First-principles data

Calculations on Bi substituting for Ge in PtPdGeSi [P21/m] (1 in 8) with r²SCAN+rVV10 yield a D(E) averaged from about 0.4 eV below to about 0.4 eV above E<sub>F</sub> of 0.273 states/eV per atom.

With DFT (PBEsol), we obtain for PbRu<sub>3</sub>O<sub>8</sub> [C2/m, no. 12] a D(E) averaged from about 0.4 eV below to about 0.4 eV above E<sub>F</sub> of 0.596 states/eV per atom.

With DFT (PBE), we obtain for Ga<sub>3</sub>AlN<sub>3</sub>As [P3m1, no. 156] a D(E) averaged from about 0.4 eV below to about 0.4 eV above E<sub>F</sub> of 0.127 states/eV per atom.

With PBE+D3(BJ), we obtain for a neutral Nb interstitial in Nb2W2S7Se [P3m1] (36-atom cell) (remark: doubtful: the average over energy may be far from the value at the Fermi level itself, and can even change the other way) a D(E) averaged from about 0.4 eV below to about 0.4 eV above E<sub>F</sub> of 0.527 states/eV per atom.

With DFT (r2SCAN), we obtain for Mg<sub>3</sub>Sb<sub>2</sub>P<sub>4</sub> [P-43m, no. 215] a D(E) averaged from about 0.4 eV below to about 0.4 eV above E<sub>F</sub> of 0.227 states/eV per atom.

Calculations on a neutral copper antisite on the nickel site (CuNi) in CoNiCu<sub>4</sub> [R-3m, no. 166] (24-atom supercell) with DFT (PBE) yield a D(E) averaged from about 0.4 eV below to about 0.4 eV above E<sub>F</sub> of 0.981 states/eV per atom, a spin polarization near E<sub>F</sub> of -46.77 %, a net spin magnetisation per cell of 6.925 Bohr magnetons and a largest single-site spin moment (m<sub>max</sub>) of 1.631 Bohr magnetons.

Calculations on SiC [I4/mmm] (under +2% of biaxial strain in the (001) plane) with DFT (PBE) (remark: doubtful) yield a D(E) averaged from about 0.4 eV below to about 0.4 eV above E<sub>F</sub> of 0.137 states/eV per atom.

Calculations on YCuAs2 [P4/nmm] with DFT (LDA) yield a D(E) averaged from about 0.4 eV below to about 0.4 eV above E<sub>F</sub> of 0.257 states/eV per atom.